Simulation summary

| Crystal | Space group | Case | expt. | Theory | Remark | Net moment [μB per atom] |
|---|---|---|---|---|---|---|
| CoZrH3 | Cmcm | spins alternating (001) planes | - | LDA | - | 0.00 |
| tetragonal FeCo3 | P4/mmm | - | - | PBE | - | 1.88 |
| rhombohedral GdYPt2Bi2 | R3m | - | - | PBEsol | - | 1.17 |
| MnRu2Al | I4/mmm | - | - | LDA | - | 0.00 |
| alpha-MnTe | P63/mmc | -1.5% uniaxial strain along [0001] | - | PBE | - | 0.00 |
| orthorhombic MnFe2Pt3Ni6 | Pmm2 | +3% [001]/[100] shear strain | - | PBEsol | - | 1.21 |
| orthorhombic ZrNbMn | Imma | uniaxially strained by +0.8% along [001] | - | PBE | - | 0.08 |
| hexagonal MnWP2 | P-6m2 | pressure: 3 GPa | - | LDA | - | 0.00 |
| Fe2Co2PtNi | P4/mmm | - | - | TPSS | - | 1.72 |
| orthorhombic Li2MnV2O7 | Cmcm | - | - | r²SCAN | - | 0.00 |
| Ca2FeB2O6 | P21/c | - | - | PBE+U | - | 0.00 |
| hexagonal MnB2 (manganese diboride) | P6/mmm | - | saturation moment per atom 0.0833 μB (AlB2 type, bulk magnetic measurements) | r2SCAN+rVV10 | - | 0.00 |
| monoclinic NaFeSn2O6 | C2/c | ferromagnetically ordered | - | PBEsol | - | 0.50 |
| orthorhombic TaZrTi2O8 | Cmm2 | - | - | PBEsol | - | 0.08 |
| Li2MnN2 | P-3m1 | -1.5% uniaxial strain along [1-100] | - | HSE06 | - | 0.60 |
| trigonal FeNi5 | P-3m1 | - | - | r²SCAN | - | 1.07 |
| orthorhombic Ba2Mn2O5 | Ima2 | - | - | PBE+U | - | 0.89 |
| monoclinic HfMn3Fe3SiGe5 | P2 | ε_biax = +0.8% in the (100) plane | - | r²SCAN | - | 1.00 |
| tetragonal Ba2SrCr2O7 | I4/mmm | - | - | PBE+U | - | 0.33 |
| trigonal Hf2VO6 | P-3m1 | - | - | PBEsol | - | 0.11 |
| Mn6Ti2C5 | R-3m | - | - | PBE | - | 0.00 |
| tetragonal Eu2Ru5Ga9 | I4/mmm | - | - | PBE+U | - | 0.00 |
| tetragonal Sr3VSnO7 | I4mm | - | - | r²SCAN | - | 0.00 |
| orthorhombic Nb3VO8 | Cmmm | uniaxially strained by -3% along [010] | - | LDA+U | not the ground state | 0.26 |
| monoclinic Hf2TiVO8 | P2/m | - | - | WC | - | 0.08 |
| BiFeO3 | R3c | +0.5% biaxial strain in the (0001) plane | BiFeO3 (perovskite): saturation moment per atom 0.01 μB (in a saturating field, 5 K, weak ferromagnetism of canted antiferromagnet, epitaxial film, SQUID magnetometry) | PBE | not the ground state | 0.81 |
| Mn2PBr | Cm | +2% uniaxial strain along [100] | - | PBEsol | - | 0.00 |
| orthorhombic Gd3RuRh4 | Cmcm | - | - | PBE+U | - | 2.55 |
| L12-ordered Fe3Au | - | - | - | PBEsol | doubtful | 1.97 |
| orthorhombic LaTi2AlO6 | Pmn21 | - | - | PBEsol | - | 0.20 |
| Sr2MnV2O9 | P21 | - | - | r²SCAN | - | 0.21 |
| VS2 (vanadium disulfide) | - | two-dimensional crystal | - | PBEsol | - | 0.28 |